Hf3RhN [Cmcm] / r²SCAN / orbital-resolved DOS at EF for Hf 5d (eV⁻¹ per Hf atom) 0.45 / orbital-resolved DOS at EF for Rh 4d (eV⁻¹ per Rh atom) 0.50 / orbital-resolved DOS at EF for N 2p (eV⁻¹ per N atom) 0.043
Li2PaPuSe4 [P2/m] / r²SCAN / orbital-resolved DOS at EF for Pa 6d (eV⁻¹ per Pa atom) 0.33 / orbital-resolved DOS at EF for Pa 5f (eV⁻¹ per Pa atom) 1.04 / orbital-resolved DOS at EF for Pu 6d (eV⁻¹ per Pu atom) 0.16 / orbital-resolved DOS at EF for Pu 5f (eV⁻¹ per Pu atom) 1.12 / orbital-resolved DOS at EF for Se 4p (eV⁻¹ per Se atom) 0.037
Sr3Rh2Ge7 [Cmmm] / r²SCAN / orbital-resolved DOS at EF for Sr 4d (eV⁻¹ per Sr atom) 0.29 / orbital-resolved DOS at EF for Rh 4d (eV⁻¹ per Rh atom) 0.59 / orbital-resolved DOS at EF for Ge 4s (eV⁻¹ per Ge atom) 0.058 / orbital-resolved DOS at EF for Ge 4p (eV⁻¹ per Ge atom) 0.40
WNi6Zn [P4/mmm] / r²SCAN / orbital-resolved DOS at EF for W 5d (eV⁻¹ per W atom) 0.28 / orbital-resolved DOS at EF for Ni 3d (eV⁻¹ per Ni atom) 0.10 / orbital-resolved DOS at EF for Zn 3d (eV⁻¹ per Zn atom) 0.001
V6AuAl [Pm-3] / r²SCAN / orbital-resolved DOS at EF for V 3d (eV⁻¹ per V atom) 1.38 / orbital-resolved DOS at EF for Au 5d (eV⁻¹ per Au atom) 0.25 / orbital-resolved DOS at EF for Al 3p (eV⁻¹ per Al atom) 0.25
Pd6PtZn2 [P42/mnm] / r²SCAN / orbital-resolved DOS at EF for Pd 4d (eV⁻¹ per Pd atom) 1.00 / orbital-resolved DOS at EF for Pt 5d (eV⁻¹ per Pt atom) 1.28 / orbital-resolved DOS at EF for Zn 3d (eV⁻¹ per Zn atom) 0.007
LuNi2Si2 [I4/mmm] / r²SCAN / orbital-resolved DOS at EF for Lu 5d (eV⁻¹ per Lu atom) 0.66 / orbital-resolved DOS at EF for Lu 4f (eV⁻¹ per Lu atom) 0.004 / orbital-resolved DOS at EF for Ni 3d (eV⁻¹ per Ni atom) 0.72 / orbital-resolved DOS at EF for Si 3p (eV⁻¹ per Si atom) 0.32
YRu2RhB2 [Cmmm] / r²SCAN / orbital-resolved DOS at EF for Y 4d (eV⁻¹ per Y atom) 0.39 / orbital-resolved DOS at EF for Ru 4d (eV⁻¹ per Ru atom) 0.91 / orbital-resolved DOS at EF for Rh 4d (eV⁻¹ per Rh atom) 0.48 / orbital-resolved DOS at EF for B 2p (eV⁻¹ per B atom) 0.13
CeRh2As2 [P4/nmm] / r²SCAN / orbital-resolved DOS at EF for Ce 5d (eV⁻¹ per Ce atom) 0.37 / orbital-resolved DOS at EF for Ce 4f (eV⁻¹ per Ce atom) 0.98 / orbital-resolved DOS at EF for Rh 4d (eV⁻¹ per Rh atom) 0.49 / orbital-resolved DOS at EF for As 4s (eV⁻¹ per As atom) 0.031 / orbital-resolved DOS at EF for As 4p (eV⁻¹ per As atom) 0.26
Ta5MoMn4 [P4/mmm] / r²SCAN / orbital-resolved DOS at EF for Ta 5d (eV⁻¹ per Ta atom) 0.22 / orbital-resolved DOS at EF for Mo 4d (eV⁻¹ per Mo atom) 1.46 / orbital-resolved DOS at EF for Mn 3d (eV⁻¹ per Mn atom) 0.49
HfZr2N3 [P-3m1] / r²SCAN / orbital-resolved DOS at EF for Hf 5d (eV⁻¹ per Hf atom) 0.39 / orbital-resolved DOS at EF for Zr 4d (eV⁻¹ per Zr atom) 0.56 / orbital-resolved DOS at EF for N 2p (eV⁻¹ per N atom) 0.11
AmZnSbO [P4/nmm] / r²SCAN / orbital-resolved DOS at EF for Am 6d (eV⁻¹ per Am atom) 0.092 / orbital-resolved DOS at EF for Am 5f (eV⁻¹ per Am atom) 1.57 / orbital-resolved DOS at EF for Zn 3d (eV⁻¹ per Zn atom) 0.012 / orbital-resolved DOS at EF for Sb 5s (eV⁻¹ per Sb atom) 0.011 / orbital-resolved DOS at EF for Sb 5p (eV⁻¹ per Sb atom) 0.45 / orbital-resolved DOS at EF for O 2p (eV⁻¹ per O atom) 0.17
Sr2PdCu4Ge3 [P-4m2] / r²SCAN / orbital-resolved DOS at EF for Sr 4d (eV⁻¹ per Sr atom) 0.35 / orbital-resolved DOS at EF for Pd 4d (eV⁻¹ per Pd atom) 0.29 / orbital-resolved DOS at EF for Cu 3d (eV⁻¹ per Cu atom) 0.15 / orbital-resolved DOS at EF for Ge 4s (eV⁻¹ per Ge atom) 0.028 / orbital-resolved DOS at EF for Ge 4p (eV⁻¹ per Ge atom) 0.62
Ca2PtAu3Al4 [P-4m2] / r²SCAN / orbital-resolved DOS at EF for Ca 3d (eV⁻¹ per Ca atom) 0.47 / orbital-resolved DOS at EF for Pt 5d (eV⁻¹ per Pt atom) 0.29 / orbital-resolved DOS at EF for Au 5d (eV⁻¹ per Au atom) 0.097 / orbital-resolved DOS at EF for Al 3p (eV⁻¹ per Al atom) 0.51
As4Te3 [R-3m] / r²SCAN+rVV10 / orbital-resolved DOS at EF for As 4s (eV⁻¹ per As atom) 0.005 / orbital-resolved DOS at EF for As 4p (eV⁻¹ per As atom) 0.053 / orbital-resolved DOS at EF for Te 5s (eV⁻¹ per Te atom) 0.006 / orbital-resolved DOS at EF for Te 5p (eV⁻¹ per Te atom) 0.030
Ta2Co3Ge [P63/mmc] / r²SCAN / orbital-resolved DOS at EF for Ta 5d (eV⁻¹ per Ta atom) 1.01 / orbital-resolved DOS at EF for Co 3d (eV⁻¹ per Co atom) 0.92 / orbital-resolved DOS at EF for Ge 4s (eV⁻¹ per Ge atom) 0.022 / orbital-resolved DOS at EF for Ge 4p (eV⁻¹ per Ge atom) 0.14
Sr3Au2Zn [Pnma] / r²SCAN / orbital-resolved DOS at EF for Sr 4d (eV⁻¹ per Sr atom) 0.63 / orbital-resolved DOS at EF for Au 5d (eV⁻¹ per Au atom) 0.041 / orbital-resolved DOS at EF for Zn 3d (eV⁻¹ per Zn atom) 0.004
SrAcZn2 [Fm-3m] / r²SCAN / orbital-resolved DOS at EF for Sr 4d (eV⁻¹ per Sr atom) 0.40 / orbital-resolved DOS at EF for Ac 6d (eV⁻¹ per Ac atom) 0.95 / orbital-resolved DOS at EF for Ac 5f (eV⁻¹ per Ac atom) 0.21 / orbital-resolved DOS at EF for Zn 3d (eV⁻¹ per Zn atom) 0.007
LaSn2Te4 [Cmcm] / r²SCAN+rVV10 / orbital-resolved DOS at EF for La 5d (eV⁻¹ per La atom) 0.27 / orbital-resolved DOS at EF for La 4f (eV⁻¹ per La atom) 0.094 / orbital-resolved DOS at EF for Sn 5s (eV⁻¹ per Sn atom) 0.32 / orbital-resolved DOS at EF for Sn 5p (eV⁻¹ per Sn atom) 0.13 / orbital-resolved DOS at EF for Te 5s (eV⁻¹ per Te atom) 0.012 / orbital-resolved DOS at EF for Te 5p (eV⁻¹ per Te atom) 0.47
Pr5Mg41 [I4/m] / r²SCAN / orbital-resolved DOS at EF for Pr 5d (eV⁻¹ per Pr atom) 1.03
La2Au3Si3 [Pmmn] / r²SCAN / orbital-resolved DOS at EF for La 5d (eV⁻¹ per La atom) 0.72 / orbital-resolved DOS at EF for La 4f (eV⁻¹ per La atom) 0.074 / orbital-resolved DOS at EF for Au 5d (eV⁻¹ per Au atom) 0.086 / orbital-resolved DOS at EF for Si 3p (eV⁻¹ per Si atom) 0.25
Au3Sn2Bi2 [C2/m] / r²SCAN+rVV10 / orbital-resolved DOS at EF for Au 5d (eV⁻¹ per Au atom) 0.086 / orbital-resolved DOS at EF for Sn 5s (eV⁻¹ per Sn atom) 0.077 / orbital-resolved DOS at EF for Sn 5p (eV⁻¹ per Sn atom) 0.37 / orbital-resolved DOS at EF for Bi 6s (eV⁻¹ per Bi atom) 0.027 / orbital-resolved DOS at EF for Bi 6p (eV⁻¹ per Bi atom) 0.51
La3CoCu2 [Pnma] / r²SCAN / orbital-resolved DOS at EF for La 5d (eV⁻¹ per La atom) 1.04 / orbital-resolved DOS at EF for La 4f (eV⁻¹ per La atom) 0.094 / orbital-resolved DOS at EF for Co 3d (eV⁻¹ per Co atom) 0.70 / orbital-resolved DOS at EF for Cu 3d (eV⁻¹ per Cu atom) 0.085
FePt2 [C2/m] / r²SCAN / orbital-resolved DOS at EF for Fe 3d (eV⁻¹ per Fe atom) 0.87 / orbital-resolved DOS at EF for Pt 5d (eV⁻¹ per Pt atom) 0.47